Relaxed structures from a DFT study of Pb on Ga's site in Ga2O3 (C2/m)

They can include metastable forms and reference structures, such as a clean host or a free molecule. Learned potentials proposed many of the starting structures, and made any amorphous part.

A periodic cell (Ga67O102Pb, charge -1), relaxed in HSE06:
170
Lattice="-3.3507 -4.5598 -11.2842 -1.3888 -12.1593 5.641 -10.8679 6.0797 -5.6454" pbc="T T T"
Ga -13.514 1.515 -15.262
O -13.051 -4.572 -13.503
O -13.075 -1.522 -13.493
O -13.043 1.529 -13.49
Ga -10.187 -3.063 -12.95
Ga -10.182 -0.024 -12.951
O -9.181 -4.572 -12.678
O -9.208 -1.548 -12.648
Ga -13.403 -6.09 -12.344
Ga -13.41 -3.05 -12.346
Ga -13.403 0.005 -12.333
O -11.508 -6.097 -11.665
O -5.376 -4.56 -11.654
O -11.539 -3.037 -11.667
O -11.529 -0.013 -11.653
O -7.422 -6.078 -10.956
O -13.558 -7.605 -10.94
O -13.578 -4.56 -10.945
O -7.441 -3.06 -10.906
O -13.587 -1.52 -10.933
Ga -11.706 -10.672 -10.266
Ga -11.706 -4.535 -10.272
Ga -11.67 -7.603 -10.241
Ga -5.541 -6.08 -10.222
Ga -5.517 -3.032 -10.249
Ga -11.698 -1.51 -10.248
Ga -11.706 1.523 -10.229
O -9.814 -4.512 -9.998
O -3.625 -6.087 -9.918
O -9.79 -1.512 -9.919
O -9.801 1.51 -9.911
O -9.734 -7.601 -9.806
Ga -8.784 -9.2 -9.691
Ga -8.785 -6.001 -9.697
Ga -8.794 -3.029 -9.611
Ga -8.794 0.003 -9.627
O -12.052 -12.182 -9.082
O -12.076 -9.157 -9.143
O -12.076 -6.046 -9.145
O -5.79 -4.536 -9.108
O -12.05 -3.023 -9.091
O -5.872 -1.522 -9.079
O -12.052 0.005 -9.086
O -12.025 3.054 -9.07
O -5.888 -7.598 -9.047
O -8.109 -9.578 -8.06
O -8.11 -5.627 -8.066
O -8.33 0.036 -7.854
O -8.351 -12.274 -7.831
O -8.346 -2.928 -7.845
Ga -5.433 -13.684 -7.301
Ga -5.453 -10.656 -7.311
Ga -11.727 -9.187 -7.348
Ga -5.371 -7.601 -7.271
Ga -11.726 -6.015 -7.35
Ga -5.455 -4.552 -7.315
Ga -11.575 -3.02 -7.318
Ga -5.443 -1.514 -7.304
Ga -11.582 0.015 -7.317
Ga -11.568 3.046 -7.299
O -10.613 -4.562 -7.054
O -4.441 -12.171 -7.021
O -10.613 -10.64 -7.045
O -4.432 -9.152 -7.031
O -10.973 -7.601 -7.05
O -4.428 -6.051 -7.03
O -4.453 -3.03 -7.015
O -10.596 -1.498 -7.025
O -10.586 1.525 -7.02
O -10.575 4.559 -7.019
Pb -8.694 -7.602 -6.944
Ga -8.68 -13.736 -6.658
Ga -8.665 -10.739 -6.679
Ga -8.665 -4.464 -6.689
Ga -2.569 -3.042 -6.666
Ga -8.681 -1.463 -6.681
Ga -8.673 1.537 -6.69
O -6.763 -13.708 -5.994
O -6.74 -10.71 -5.98
O -12.972 -9.169 -5.967
O -12.968 -6.025 -5.965
O -6.743 -4.498 -5.989
O -6.773 -1.487 -6.003
O -6.777 1.523 -6
O -6.55 -7.605 -5.848
O -8.833 -12.218 -5.271
O -2.725 -4.57 -5.275
O -8.83 -2.988 -5.289
O -2.704 -1.513 -5.27
O -8.837 0.015 -5.284
O -8.83 3.031 -5.286
O -8.789 -9.347 -5.194
O -8.79 -5.857 -5.197
Ga -6.913 -12.166 -4.589
Ga -6.926 -9.134 -4.572
Ga -13.051 -7.598 -4.6
Ga -6.932 -6.071 -4.576
Ga -6.926 -3.033 -4.607
Ga -6.94 0 -4.601
Ga -6.95 3.03 -4.597
O -4.991 -15.193 -4.275
O -4.995 -12.179 -4.251
O -11.123 -7.6 -4.286
O -11.181 -4.55 -4.271
O -5.018 -3.019 -4.257
O -11.146 -1.532 -4.292
O -5.032 0.006 -4.26
O -11.151 1.523 -4.282
O -5.01 -9.145 -4.216
O -5.022 -6.065 -4.218
Ga -4 -13.687 -3.965
Ga -4.02 -10.656 -3.964
Ga -10.165 -9.147 -3.988
Ga -4.054 -7.602 -3.98
Ga -10.161 -6.055 -3.986
Ga -4.048 -4.547 -3.971
Ga -10.166 -3.049 -3.992
Ga -4.034 -1.505 -3.974
Ga -10.184 -0.006 -3.985
Ga -10.16 3.035 -3.986
O -7.228 -10.669 -3.41
O -7.32 -7.602 -3.415
O -7.233 -4.527 -3.42
O -7.28 -1.519 -3.446
O -7.295 1.509 -3.439
O -3.56 -13.681 -2.183
O -3.567 -10.649 -2.184
O -9.728 -9.118 -2.206
O -3.583 -7.602 -2.201
O -9.718 -6.073 -2.206
O -3.564 -4.549 -2.206
O -9.706 -3.046 -2.22
O -3.564 -1.526 -2.21
O -3.583 1.491 -2.197
Ga -6.827 -7.593 -1.656
Ga -6.806 -4.552 -1.656
Ga -6.823 -1.529 -1.677
Ga -6.813 -10.637 -1.641
O -5.836 -9.11 -1.354
O -5.826 -6.078 -1.376
O -11.958 -4.561 -1.381
O -5.835 -12.163 -1.349
O -5.827 -3.032 -1.329
Ga -10.058 -7.597 -1.066
Ga -3.914 -6.079 -1.057
Ga -10.047 -4.556 -1.053
Ga -3.906 -3.04 -1.051
Ga -3.949 -12.158 -1.016
Ga -3.929 -9.113 -1.037
Ga -3.911 -0.018 -1.048
O -2.044 -9.105 -0.363
O -8.181 -7.612 -0.375
O -2.041 -6.075 -0.373
O -8.153 -4.55 -0.372
O -2.027 -3.036 -0.342
O -10.228 -6.096 0.342
O -4.076 -4.557 0.33
O -4.115 -10.612 0.381
O -4.092 -7.59 0.378
Ga -2.191 -7.61 1.034
Ga -2.222 -10.635 1.063
Ga -2.201 -4.561 1.063
O -6.464 -6.129 1.299
O -6.438 -9.121 1.378
Ga -5.447 -10.629 1.678
Ga -5.434 -7.606 1.682
O -2.54 -12.168 2.213
O -2.548 -9.118 2.211
O -2.447 -6.104 2.18
Ga -2.078 -12.159 3.981

A periodic cell (Ga67O102Pb, net moment 1 μB), relaxed in HSE06:
170
Lattice="-3.3507 -4.5598 -11.2842 -1.3888 -12.1593 5.641 -10.8679 6.0797 -5.6454" pbc="T T T"
Ga -13.526 1.519 -15.272
O -13.102 -4.549 -13.483
O -13.057 -1.523 -13.498
O -13.072 1.524 -13.499
Ga -10.173 -3.022 -12.953
Ga -10.166 0.001 -12.956
O -9.174 -1.51 -12.66
O -9.158 -4.517 -12.609
Ga -13.407 -6.077 -12.344
Ga -13.407 -3.036 -12.329
Ga -13.388 -0.007 -12.347
O -11.514 -3.045 -11.656
O -11.5 -0.016 -11.66
O -11.527 -6.08 -11.621
O -5.381 -4.547 -11.637
O -13.575 -7.602 -10.941
O -7.452 -6.087 -10.921
O -13.567 -4.563 -10.922
O -7.432 -3.031 -10.916
O -13.564 -1.529 -10.926
Ga -11.661 1.52 -10.262
Ga -11.694 -10.625 -10.233
Ga -11.699 -7.598 -10.228
Ga -5.555 -6.084 -10.24
Ga -11.692 -4.556 -10.229
Ga -5.549 -3.042 -10.235
Ga -11.68 -1.522 -10.246
O -9.777 -7.605 -9.953
O -3.646 -6.079 -9.91
O -9.777 -4.562 -9.907
O -9.77 -1.525 -9.92
O -9.769 1.524 -9.929
Ga -8.783 -9.113 -9.612
Ga -8.794 -6.086 -9.63
Ga -8.78 -3.044 -9.628
Ga -8.788 0 -9.643
O -12.029 -12.137 -9.083
O -12.04 -9.113 -9.075
O -5.9 -7.595 -9.074
O -12.039 -6.084 -9.078
O -5.894 -4.565 -9.087
O -12.028 -3.036 -9.085
O -5.887 -1.523 -9.087
O -12.038 0.009 -9.096
O -12.043 3.041 -9.097
O -8.315 -12.15 -7.85
O -8.357 -6.105 -7.861
O -8.309 -3.038 -7.856
O -8.36 0.026 -7.87
O -8.326 -9.118 -7.843
Ga -5.444 -13.677 -7.303
Ga -5.431 -10.638 -7.305
Ga -11.568 -9.126 -7.309
Ga -5.433 -7.602 -7.304
Ga -11.567 -6.087 -7.311
Ga -5.429 -4.584 -7.32
Ga -11.569 -3.036 -7.308
Ga -5.429 -1.501 -7.319
Ga -11.587 0.015 -7.318
Ga -11.59 3.048 -7.319
O -4.451 -12.162 -7.016
O -10.573 -10.639 -7.023
O -4.451 -9.119 -7.007
O -10.585 -7.608 -7.026
O -4.432 -6.093 -7.016
O -10.59 -4.566 -7.046
O -4.479 -3.043 -6.991
O -10.599 -1.502 -7.048
O -10.601 1.534 -7.029
O -10.597 4.559 -7.019
Ga -8.659 -13.669 -6.693
Ga -8.665 -10.64 -6.69
Ga -8.678 -7.609 -6.683
Ga -8.688 -4.578 -6.721
Ga -2.546 -3.043 -6.693
Ga -8.694 -1.495 -6.724
Ga -8.689 1.532 -6.697
O -6.802 -4.72 -6.072
O -6.804 -1.358 -6.075
O -6.777 -13.674 -6.005
O -6.772 -10.649 -6.004
O -12.904 -9.123 -6.015
O -6.773 -7.636 -6.003
O -12.895 -6.076 -6.01
O -6.775 1.559 -6.013
O -8.998 -3.037 -5.374
O -8.829 -12.16 -5.288
O -8.83 -9.137 -5.283
O -8.847 -6.117 -5.29
O -2.657 -4.594 -5.31
O -2.657 -1.491 -5.309
O -8.851 0.043 -5.297
O -8.838 3.058 -5.289
Ga -6.937 -12.171 -4.602
Ga -6.932 -9.164 -4.601
Ga -13.047 -7.6 -4.615
Ga -6.931 -6.176 -4.611
Ga -6.935 0.1 -4.618
Ga -6.938 3.086 -4.612
Pb -6.918 -3.038 -4.442
O -5.032 -15.2 -4.268
O -5.025 -12.164 -4.271
O -5.02 -9.135 -4.266
O -11.155 -7.607 -4.273
O -11.183 -4.587 -4.265
O -11.181 -1.492 -4.264
O -5.006 0.001 -4.252
O -11.165 1.529 -4.269
O -5.003 -6.079 -4.247
O -4.743 -3.039 -4.224
Ga -4.041 -13.684 -3.99
Ga -4.031 -10.651 -3.977
Ga -10.164 -9.123 -3.983
Ga -4.032 -7.618 -3.975
Ga -10.162 -6.087 -3.978
Ga -10.253 -3.04 -3.993
Ga -10.166 0.014 -3.981
Ga -10.173 3.044 -3.986
Ga -3.909 -4.621 -3.944
Ga -3.909 -1.455 -3.945
O -7.282 -10.666 -3.435
O -7.268 -7.671 -3.436
O -7.267 1.594 -3.444
O -7.405 -4.853 -3.293
O -7.407 -1.223 -3.297
O -3.59 -13.69 -2.215
O -3.565 -10.644 -2.206
O -9.723 -9.115 -2.208
O -3.567 -7.612 -2.2
O -9.757 -6.09 -2.196
O -3.544 -4.585 -2.157
O -9.711 -3.04 -2.233
O -3.546 -1.491 -2.159
O -3.568 1.537 -2.206
Ga -6.817 -10.644 -1.665
Ga -6.818 -7.617 -1.664
Ga -6.813 -4.617 -1.578
Ga -6.813 -1.459 -1.582
O -5.858 -3.038 -1.471
O -5.817 -12.153 -1.376
O -5.824 -9.131 -1.37
O -11.974 -4.556 -1.378
O -5.808 -6.119 -1.318
Ga -3.909 -12.162 -1.058
Ga -10.063 -4.56 -1.059
Ga -3.915 -9.129 -1.045
Ga -10.074 -7.6 -1.045
Ga -3.908 -6.101 -1.022
Ga -3.926 -3.037 -1.043
Ga -3.907 0.028 -1.027
O -2.032 -9.12 -0.356
O -8.167 -7.586 -0.372
O -2.043 -3.034 -0.354
O -2.036 -6.078 -0.347
O -8.18 -4.56 -0.337
O -4.087 -10.632 0.363
O -4.081 -7.601 0.373
O -10.226 -6.078 0.36
O -4.1 -4.545 0.369
Ga -2.215 -10.646 1.046
Ga -2.21 -7.591 1.056
Ga -2.205 -4.553 1.053
O -6.413 -9.098 1.365
O -6.426 -6.067 1.383
Ga -5.429 -10.617 1.663
Ga -5.428 -7.582 1.662
O -2.566 -12.17 2.202
O -2.536 -9.12 2.205
O -2.56 -6.069 2.212
Ga -2.092 -12.156 3.973

A periodic cell (Ga67O102Pb, charge +1), relaxed in HSE06:
170
Lattice="-3.3507 -4.5598 -11.2842 -1.3888 -12.1593 5.641 -10.8679 6.0797 -5.6454" pbc="T T T"
Ga -13.522 1.518 -15.272
O -13.065 -4.561 -13.491
O -13.058 -1.526 -13.495
O -13.079 1.52 -13.494
Ga -10.176 -3.019 -12.94
Ga -10.17 0.008 -12.948
O -9.182 -1.508 -12.654
O -9.173 -4.529 -12.633
Ga -13.407 -6.077 -12.333
Ga -13.402 -3.042 -12.333
Ga -13.39 -0.01 -12.341
O -11.507 -0.005 -11.651
O -11.522 -6.079 -11.627
O -5.383 -4.553 -11.644
O -11.515 -3.042 -11.646
O -13.571 -7.6 -10.933
O -7.447 -6.085 -10.926
O -13.568 -4.564 -10.926
O -7.438 -3.037 -10.918
O -13.566 -1.524 -10.926
Ga -5.549 -3.044 -10.251
Ga -11.663 1.522 -10.251
Ga -11.691 -10.627 -10.227
Ga -11.694 -7.596 -10.222
Ga -5.55 -6.087 -10.246
Ga -11.689 -4.554 -10.227
Ga -11.681 -1.518 -10.241
O -9.773 -7.602 -9.941
O -3.643 -6.08 -9.91
O -9.772 -4.562 -9.901
O -9.769 -1.521 -9.905
O -9.765 1.524 -9.919
Ga -8.78 -9.115 -9.616
Ga -8.785 -6.086 -9.63
Ga -8.78 -3.041 -9.624
Ga -8.781 0.003 -9.641
O -12.033 -12.14 -9.076
O -12.035 -9.112 -9.072
O -5.897 -7.598 -9.08
O -12.035 -6.079 -9.077
O -5.9 -4.564 -9.092
O -12.031 -3.035 -9.083
O -5.898 -1.527 -9.091
O -12.036 0.009 -9.089
O -12.033 3.041 -9.089
O -8.318 -12.155 -7.853
O -8.334 -6.098 -7.856
O -8.336 0.019 -7.861
O -8.321 -9.119 -7.847
O -8.333 -3.038 -7.836
Ga -5.443 -13.68 -7.304
Ga -5.433 -10.643 -7.307
Ga -11.561 -9.119 -7.304
Ga -5.429 -7.611 -7.311
Ga -11.577 -6.085 -7.306
Ga -5.404 -4.581 -7.341
Ga -11.586 -3.036 -7.308
Ga -5.407 -1.511 -7.34
Ga -11.588 0.015 -7.313
Ga -11.57 3.047 -7.314
O -4.447 -12.164 -7.021
O -10.571 -10.635 -7.018
O -4.445 -9.126 -7.014
O -10.577 -7.598 -7.02
O -4.439 -6.095 -7.011
O -10.598 -4.56 -7.025
O -4.471 -3.045 -6.977
O -10.603 -1.509 -7.027
O -10.586 1.526 -7.022
O -10.58 4.563 -7.021
Ga -8.663 -13.672 -6.695
Ga -8.662 -10.643 -6.694
Ga -8.672 -7.615 -6.689
Ga -8.707 -4.591 -6.733
Ga -2.532 -3.043 -6.692
Ga -8.712 -1.483 -6.736
Ga -8.679 1.538 -6.697
O -6.778 -13.68 -6.007
O -6.774 -10.646 -6.006
O -12.902 -9.12 -6.011
O -6.771 -7.616 -6.007
O -12.907 -6.082 -6.008
O -6.78 -4.636 -6.049
O -6.783 -1.445 -6.05
O -6.778 1.536 -6.009
O -8.827 -12.16 -5.289
O -8.824 -9.124 -5.283
O -8.825 -6.083 -5.284
O -2.675 -4.574 -5.294
O -8.935 -3.04 -5.305
O -2.678 -1.51 -5.294
O -8.83 0.005 -5.286
O -8.832 3.046 -5.285
Ga -6.939 -12.168 -4.608
Ga -6.937 -9.158 -4.598
Ga -13.053 -7.602 -4.607
Ga -6.928 -6.179 -4.609
Pb -6.922 -3.039 -4.557
Ga -6.935 0.101 -4.611
Ga -6.946 3.08 -4.598
O -5.034 -15.201 -4.264
O -5.03 -12.165 -4.271
O -5.028 -9.131 -4.269
O -11.151 -7.602 -4.275
O -5.016 -6.081 -4.259
O -11.182 -4.582 -4.273
O -11.18 -1.5 -4.273
O -5.022 0.001 -4.261
O -11.16 1.523 -4.273
O -4.863 -3.04 -4.219
Ga -4.042 -13.684 -3.988
Ga -4.038 -10.649 -3.981
Ga -10.161 -9.12 -3.983
Ga -4.034 -7.618 -3.978
Ga -10.166 -6.084 -3.981
Ga -3.942 -4.617 -3.952
Ga -10.265 -3.041 -3.962
Ga -3.944 -1.462 -3.952
Ga -10.171 0.007 -3.981
Ga -10.171 3.041 -3.984
O -7.288 -10.661 -3.437
O -7.279 -7.645 -3.432
O -7.311 -4.709 -3.359
O -7.314 -1.37 -3.36
O -7.28 1.566 -3.433
O -3.599 -13.687 -2.21
O -3.577 -10.644 -2.207
O -9.711 -9.112 -2.208
O -3.577 -7.607 -2.203
O -9.716 -6.076 -2.206
O -3.56 -4.575 -2.175
O -9.698 -3.04 -2.221
O -3.563 -1.503 -2.176
O -3.58 1.53 -2.207
Ga -6.822 -10.643 -1.668
Ga -6.825 -7.617 -1.656
Ga -6.807 -4.594 -1.578
Ga -6.807 -1.482 -1.58
O -5.83 -12.156 -1.37
O -5.833 -9.13 -1.37
O -5.822 -6.108 -1.35
O -11.966 -4.557 -1.381
O -5.842 -3.038 -1.443
Ga -3.917 -12.16 -1.055
Ga -10.06 -7.593 -1.051
Ga -3.924 -9.126 -1.048
Ga -3.916 -6.096 -1.029
Ga -10.059 -4.559 -1.05
Ga -3.917 -3.04 -1.038
Ga -3.913 0.02 -1.033
O -2.044 -9.121 -0.357
O -8.169 -7.591 -0.364
O -2.042 -6.078 -0.353
O -2.035 -3.036 -0.359
O -8.174 -4.558 -0.343
O -4.096 -10.639 0.362
O -4.092 -7.601 0.366
O -10.221 -6.075 0.358
O -4.098 -4.549 0.361
Ga -2.223 -10.647 1.047
Ga -2.219 -7.594 1.053
Ga -2.203 -4.559 1.05
O -6.424 -9.105 1.369
O -6.425 -6.069 1.374
Ga -5.435 -10.619 1.662
Ga -5.435 -7.587 1.661
O -2.563 -12.17 2.203
O -2.537 -9.122 2.204
O -2.558 -6.073 2.208
Ga -2.087 -12.157 3.974

A periodic cell (Ga67O102Pb, charge +1), relaxed in HSE06:
170
Lattice="-3.3507 -4.5598 -11.2842 -1.3888 -12.1593 5.641 -10.8679 6.0797 -5.6454" pbc="T T T"
Ga -13.522 1.518 -15.273
O -13.066 -4.561 -13.492
O -13.058 -1.526 -13.496
O -13.079 1.52 -13.494
Ga -10.176 -3.019 -12.941
Ga -10.17 0.008 -12.948
O -9.182 -1.508 -12.655
O -9.173 -4.529 -12.634
Ga -13.408 -6.077 -12.334
Ga -13.403 -3.042 -12.334
Ga -13.39 -0.01 -12.342
O -11.507 -0.005 -11.652
O -11.523 -6.079 -11.627
O -5.383 -4.553 -11.644
O -11.516 -3.042 -11.647
O -13.571 -7.6 -10.934
O -7.447 -6.085 -10.927
O -13.568 -4.564 -10.926
O -7.438 -3.037 -10.919
O -13.567 -1.524 -10.927
Ga -5.549 -3.043 -10.251
Ga -11.663 1.522 -10.252
Ga -11.691 -10.627 -10.227
Ga -11.695 -7.596 -10.222
Ga -5.55 -6.087 -10.247
Ga -11.689 -4.554 -10.228
Ga -11.681 -1.518 -10.241
O -9.773 -7.602 -9.941
O -3.643 -6.08 -9.91
O -9.772 -4.562 -9.902
O -9.769 -1.521 -9.905
O -9.765 1.525 -9.92
Ga -8.78 -9.115 -9.617
Ga -8.785 -6.086 -9.631
Ga -8.78 -3.041 -9.625
Ga -8.782 0.003 -9.641
O -12.033 -12.14 -9.077
O -12.035 -9.112 -9.072
O -5.898 -7.598 -9.08
O -12.036 -6.079 -9.077
O -5.901 -4.564 -9.092
O -12.031 -3.035 -9.083
O -5.899 -1.527 -9.092
O -12.036 0.009 -9.09
O -12.033 3.041 -9.089
O -8.318 -12.155 -7.853
O -8.334 -6.098 -7.857
O -8.336 0.02 -7.862
O -8.321 -9.119 -7.847
O -8.333 -3.038 -7.836
Ga -5.443 -13.68 -7.304
Ga -5.434 -10.643 -7.308
Ga -11.561 -9.119 -7.304
Ga -5.429 -7.611 -7.312
Ga -11.577 -6.085 -7.307
Ga -5.405 -4.581 -7.342
Ga -11.587 -3.036 -7.309
Ga -5.407 -1.51 -7.341
Ga -11.588 0.015 -7.314
Ga -11.57 3.047 -7.314
O -4.447 -12.164 -7.022
O -10.571 -10.635 -7.019
O -4.446 -9.126 -7.014
O -10.577 -7.598 -7.021
O -4.439 -6.095 -7.012
O -10.598 -4.56 -7.026
O -4.472 -3.045 -6.977
O -10.604 -1.509 -7.028
O -10.587 1.526 -7.023
O -10.58 4.563 -7.022
Ga -8.663 -13.672 -6.696
Ga -8.663 -10.643 -6.695
Ga -8.672 -7.615 -6.689
Ga -8.708 -4.591 -6.734
Ga -2.532 -3.043 -6.693
Ga -8.712 -1.483 -6.737
Ga -8.679 1.539 -6.698
O -6.783 -1.445 -6.05
O -6.778 -13.68 -6.008
O -6.774 -10.646 -6.006
O -12.902 -9.12 -6.012
O -6.772 -7.616 -6.007
O -12.908 -6.082 -6.008
O -6.78 -4.636 -6.049
O -6.778 1.536 -6.01
O -8.827 -12.16 -5.289
O -8.825 -9.124 -5.284
O -8.825 -6.083 -5.284
O -2.676 -4.574 -5.295
O -8.935 -3.04 -5.305
O -2.679 -1.51 -5.295
O -8.83 0.005 -5.287
O -8.832 3.046 -5.286
Ga -6.939 -12.168 -4.608
Ga -6.937 -9.158 -4.598
Ga -13.053 -7.602 -4.607
Ga -6.929 -6.179 -4.609
Pb -6.922 -3.039 -4.558
Ga -6.935 0.101 -4.611
Ga -6.946 3.08 -4.599
O -5.034 -15.201 -4.264
O -5.031 -12.165 -4.272
O -5.028 -9.131 -4.27
O -11.152 -7.602 -4.276
O -5.016 -6.081 -4.26
O -11.182 -4.582 -4.273
O -11.18 -1.5 -4.273
O -5.022 0.001 -4.262
O -11.16 1.523 -4.273
O -4.863 -3.04 -4.22
Ga -4.042 -13.684 -3.989
Ga -4.038 -10.649 -3.982
Ga -10.162 -9.12 -3.983
Ga -4.034 -7.618 -3.979
Ga -10.166 -6.084 -3.981
Ga -3.942 -4.617 -3.952
Ga -10.265 -3.041 -3.963
Ga -3.944 -1.461 -3.953
Ga -10.171 0.007 -3.982
Ga -10.172 3.041 -3.984
O -7.288 -10.661 -3.438
O -7.279 -7.645 -3.432
O -7.312 -4.709 -3.359
O -7.314 -1.37 -3.361
O -7.28 1.566 -3.433
O -3.599 -13.687 -2.21
O -3.577 -10.644 -2.208
O -9.712 -9.112 -2.209
O -3.578 -7.607 -2.204
O -9.717 -6.076 -2.207
O -3.56 -4.575 -2.176
O -9.698 -3.04 -2.221
O -3.563 -1.503 -2.176
O -3.58 1.53 -2.208
Ga -6.822 -10.643 -1.669
Ga -6.825 -7.617 -1.656
Ga -6.807 -4.594 -1.578
Ga -6.807 -1.482 -1.581
O -5.83 -12.156 -1.37
O -5.833 -9.13 -1.371
O -5.823 -6.108 -1.351
O -11.967 -4.557 -1.382
O -5.842 -3.038 -1.444
Ga -3.917 -12.16 -1.056
Ga -10.06 -7.593 -1.051
Ga -10.06 -4.559 -1.05
Ga -3.924 -9.126 -1.049
Ga -3.916 -6.096 -1.03
Ga -3.917 -3.04 -1.039
Ga -3.914 0.02 -1.033
O -2.044 -9.121 -0.357
O -8.169 -7.591 -0.364
O -2.042 -6.078 -0.353
O -2.036 -3.036 -0.36
O -8.175 -4.558 -0.344
O -4.096 -10.638 0.361
O -4.092 -7.601 0.366
O -10.221 -6.075 0.357
O -4.099 -4.549 0.361
Ga -2.223 -10.647 1.047
Ga -2.203 -4.559 1.05
Ga -2.22 -7.594 1.052
O -6.425 -9.104 1.368
O -6.426 -6.069 1.374
Ga -5.435 -10.619 1.661
Ga -5.435 -7.587 1.661
O -2.563 -12.17 2.203
O -2.538 -9.122 2.204
O -2.558 -6.073 2.207
Ga -2.087 -12.157 3.973

A periodic cell (Ga67O102Pb, net moment 1 μB), relaxed in HSE06:
170
Lattice="-3.3507 -4.5598 -11.2842 -1.3888 -12.1593 5.641 -10.8679 6.0797 -5.6454" pbc="T T T"
Ga -13.515 1.517 -15.262
O -13.047 -4.57 -13.501
O -13.071 -1.52 -13.494
O -13.041 1.53 -13.491
Ga -10.179 -3.058 -12.952
Ga -10.178 -0.023 -12.952
O -9.18 -4.572 -12.672
O -9.194 -1.541 -12.654
Ga -13.402 -6.086 -12.342
Ga -13.397 -3.048 -12.345
Ga -13.392 0.007 -12.335
O -11.507 -6.095 -11.658
O -11.526 -3.038 -11.662
O -11.52 -0.008 -11.652
O -5.381 -4.562 -11.649
O -7.427 -6.079 -10.953
O -13.564 -7.605 -10.935
O -13.571 -4.561 -10.942
O -7.44 -3.053 -10.917
O -13.575 -1.519 -10.933
Ga -11.7 -10.667 -10.263
Ga -11.699 -4.539 -10.267
Ga -11.68 -7.602 -10.246
Ga -5.544 -6.08 -10.23
Ga -5.533 -3.04 -10.244
Ga -11.692 -1.511 -10.244
Ga -11.698 1.523 -10.231
O -9.799 -4.52 -9.971
O -3.633 -6.083 -9.912
O -9.783 -1.509 -9.919
O -9.79 1.514 -9.914
O -9.749 -7.601 -9.819
Ga -8.794 -9.181 -9.707
Ga -8.794 -6.022 -9.711
Ga -8.789 -3.022 -9.625
Ga -8.79 0.004 -9.625
O -12.039 -12.177 -9.083
O -12.061 -9.149 -9.13
O -5.896 -7.599 -9.057
O -12.063 -6.054 -9.132
O -5.85 -4.55 -9.093
O -12.04 -3.027 -9.089
O -5.884 -1.525 -9.081
O -12.042 0.005 -9.083
O -12.017 3.051 -9.074
O -8.199 -9.417 -7.992
O -8.201 -5.786 -7.996
O -8.338 -2.968 -7.853
O -8.325 0.026 -7.854
O -8.34 -12.233 -7.845
Ga -5.434 -13.683 -7.304
Ga -5.441 -10.653 -7.308
Ga -11.697 -9.184 -7.344
Ga -5.354 -7.6 -7.296
Ga -11.698 -6.018 -7.345
Ga -5.445 -4.552 -7.311
Ga -11.575 -3.021 -7.315
Ga -5.443 -1.516 -7.306
Ga -11.576 0.011 -7.312
Ga -11.566 3.044 -7.3
O -10.863 -7.601 -7.065
O -4.442 -12.168 -7.02
O -10.601 -10.64 -7.037
O -4.426 -9.147 -7.025
O -4.424 -6.053 -7.025
O -10.604 -4.56 -7.042
O -4.452 -3.032 -7.016
O -10.587 -1.504 -7.023
O -10.582 1.524 -7.018
O -10.575 4.56 -7.021
Pb -8.688 -7.601 -6.847
Ga -8.669 -13.725 -6.677
Ga -8.671 -10.739 -6.671
Ga -8.675 -4.463 -6.678
Ga -2.56 -3.039 -6.674
Ga -8.675 -1.475 -6.688
Ga -8.67 1.531 -6.687
O -6.769 -13.697 -6
O -6.756 -10.682 -5.992
O -12.95 -9.148 -5.98
O -12.95 -6.046 -5.98
O -6.76 -4.523 -5.999
O -6.777 -1.503 -6.006
O -6.778 1.521 -6.001
O -6.609 -7.603 -5.915
O -8.832 -12.199 -5.276
O -2.711 -4.564 -5.279
O -8.834 -3.004 -5.286
O -2.703 -1.516 -5.274
O -8.835 0.01 -5.285
O -8.83 3.035 -5.284
O -8.803 -9.281 -5.215
O -8.805 -5.92 -5.217
Ga -6.918 -12.171 -4.592
Ga -6.913 -9.144 -4.565
Ga -13.061 -7.597 -4.596
Ga -6.919 -6.062 -4.568
Ga -6.929 -3.03 -4.606
Ga -6.942 0.001 -4.6
Ga -6.948 3.03 -4.597
O -5.01 -15.199 -4.27
O -5.006 -12.173 -4.26
O -11.128 -7.597 -4.298
O -11.175 -4.547 -4.273
O -5.022 -3.031 -4.263
O -11.156 -1.521 -4.282
O -5.034 -0.001 -4.267
O -11.156 1.523 -4.274
O -5.008 -9.138 -4.241
O -5.017 -6.074 -4.243
Ga -4.017 -13.688 -3.97
Ga -4.02 -10.655 -3.971
Ga -10.178 -9.138 -3.97
Ga -4.038 -7.603 -3.981
Ga -10.178 -6.055 -3.969
Ga -4.039 -4.553 -3.978
Ga -10.173 -3.037 -3.985
Ga -4.039 -1.514 -3.98
Ga -10.176 -0.001 -3.984
Ga -10.163 3.038 -3.986
O -7.247 -10.665 -3.419
O -7.298 -7.602 -3.433
O -7.25 -4.534 -3.428
O -7.281 -1.521 -3.446
O -7.292 1.511 -3.439
O -3.564 -13.68 -2.192
O -3.569 -10.648 -2.193
O -9.719 -9.117 -2.202
O -3.579 -7.603 -2.205
O -9.713 -6.074 -2.202
O -3.567 -4.555 -2.211
O -9.707 -3.044 -2.215
O -3.567 -1.526 -2.214
O -3.578 1.497 -2.206
Ga -6.827 -7.596 -1.661
Ga -6.813 -4.553 -1.659
Ga -6.824 -1.527 -1.677
Ga -6.819 -10.64 -1.646
O -5.838 -12.163 -1.36
O -5.837 -9.114 -1.369
O -5.83 -6.078 -1.382
O -11.961 -4.561 -1.38
O -5.83 -3.035 -1.337
Ga -10.058 -7.598 -1.054
Ga -3.915 -6.083 -1.06
Ga -3.908 -3.042 -1.061
Ga -3.913 -0.014 -1.056
Ga -3.946 -12.16 -1.027
Ga -3.927 -9.118 -1.043
Ga -10.052 -4.555 -1.049
O -2.043 -9.11 -0.363
O -8.175 -7.608 -0.373
O -2.04 -6.076 -0.367
O -8.155 -4.553 -0.368
O -2.032 -3.038 -0.349
O -10.226 -6.092 0.348
O -4.08 -4.56 0.332
O -4.107 -10.624 0.371
O -4.093 -7.595 0.367
Ga -2.199 -7.603 1.04
Ga -2.219 -10.632 1.057
Ga -2.2 -4.562 1.055
O -6.449 -6.123 1.319
O -6.432 -9.129 1.371
Ga -5.441 -10.64 1.667
Ga -5.434 -7.618 1.664
O -2.535 -12.163 2.21
O -2.55 -9.116 2.208
O -2.504 -6.091 2.193
Ga -2.081 -12.158 3.983
